DFT results

Compound, Space group, System, Method, Remark, Result, measured
WSe3, Pbca, -, r²SCAN+rVV10, doubtful: it relaxed to a cell whose proportions differ from the given one's by over 8%, hole effective mass mh* harmonically averaged over directions 0.581 m_e, -
galena (PbS), -, -, GLLB-SC, -, hole effective mass mh* harmonically averaged over directions 0.174 m_e, hole mass 0.1 m_e (approximate)
NbTaK2O6, P4/mmm, at 8 GPa, WC, doubtful, hole effective mass mh* harmonically averaged over directions 1.433 m_e, -
cubic perovskite PbRbBr3, -, at 6 GPa, WC, -, hole effective mass mh* harmonically averaged over directions 0.062 m_e, -
Sn2GeSi3N8, Pm, "+2.25% (001) biaxial strain, out-of-plane dimension fixed", DFT (PBEsol), doubtful, hole effective mass mh* harmonically averaged over directions 2.106 m_e, -
Al2InBN4, Pm, -, DFT (PBE), -, hole effective mass mh* harmonically averaged over directions 0.665 m_e, -
NbAlPb2O6, Pmm2, +1.5% isotropic strain within the (001) plane, DFT-LDA, -, hole effective mass mh* harmonically averaged over directions 0.468 m_e; avg. in-plane stress (+ = tension) 4.979 GPa, -
AlGa2InO6, R3, -, r2SCAN meta-GGA, doubtful, hole effective mass mh* harmonically averaged over directions 1.692 m_e, -
GaInS3, C2/m, -, rev-vdW-DF2, doubtful, hole effective mass mh* harmonically averaged over directions 1.121 m_e, -
TiSi3Ge4, P-43m, -, GFN1-xTB (tight binding), doubtful: the gap is so narrow that the bands may be inverted, hole effective mass mh* harmonically averaged over directions 2.092 m_e, -
BaPO3, P2_1/c, -, rSCAN, -, hole effective mass mh* harmonically averaged over directions 3.089 m_e, -
Cd2CaAs2, P-3m1, -1.5% isotropic strain within the (0001) plane, PBEsol+D3, -, hole effective mass mh* harmonically averaged over directions 0.094 m_e; energy relative to the unstrained structure 4.324 meV/atom; avg. in-plane stress (+ = tension) -2.093 GPa, -
MoCrO6, Amm2, -, LAK, -, hole effective mass mh* harmonically averaged over directions 1.525 m_e, -
NbYO4, P2_1, -3% isotropic strain within the (001) plane, r2SCAN meta-GGA, -, hole effective mass mh* harmonically averaged over directions 1.740 m_e; energy relative to the unstrained structure 23.78 meV/atom; avg. in-plane stress (+ = tension) -10.49 GPa, -
Al2ScGaO6, R3, -, AM05, -, hole effective mass mh* harmonically averaged over directions 1.633 m_e, -
AlGaMgO4, Imma, "uniaxial [100] strain of -2.4%, laterally clamped", DFT (PBEsol), doubtful, hole effective mass mh* harmonically averaged over directions 1.579 m_e, -